DFT results

We ran r2SCAN on La₂AgZn₃ [#69] and found that its interband part of Im ε(ω) at a photon energy of 3 eV is 6.0 and its interband part of Im ε(ω) at a photon energy of 5 eV is 5.9.
We ran r2SCAN+rVV10 on Ba2InGaS5 [Cmc21] and found that its hole effective mass along the a axis is 0.70 m_e, its effective hole mass along the crystallographic c axis is 2.6 m_e and its m*h,b is 3.3 m_e.
We ran r2SCAN+rVV10 shifted to the HSE06 gap on Cs₂NaTlAs₂ [#72] and found that its a-axis refractive index at 589 nm is 3.50, its b-axis refractive index at 589 nm is 3.54 and its nc(589 nm) is 3.90.
When BaCa₂ZnF₈ [#2] is calculated with r2SCAN+SOC, the valence-band spin splitting is 0.00 meV, the coefficient α of the SOC-induced valence-band spin splitting is 0.00 eV Å, the spin-orbit-induced spin splitting in the conduction band is 0.00 meV and the conduction-band spin-splitting coefficient α is 0.00 eV Å.
We ran r2SCAN+rVV10 on CsPtO₂ [#63] and found that its average Bader volume per Cs atom is 36.5 Å^3, its average Bader volume per Pt atom is 24.0 Å^3 and its average Bader volume per O atom is 15.0 Å^3.
We ran r2SCAN on Ca₂ZnAs₂ [#36] and found that its average Bader volume per Ca atom is 14.5 Å^3, its average Bader volume per Zn atom is 16.3 Å^3 and its average Bader volume per As atom is 36.6 Å^3.
We ran r2SCAN on SrLaPd₄Si₄ [#123] and found that its maximum ρλ over the transport axes is 12.6 ×10⁻¹⁶ Ω m².
We ran r2SCAN+SOC on AuIn3O6 [P-1] and found that its valence-band spin splitting is 0.00 meV, its coefficient α of the SOC-induced valence-band spin splitting is 0.00 eV Å, its spin-orbit-induced spin splitting in the conduction band is 0.00 meV and its conduction-band spin-splitting coefficient α is 0.00 eV Å.